Crystal	Space group	Method	Formation energy [eV atom⁻¹]
Ba₂LuCuO₄	#123	r2SCAN	-2.7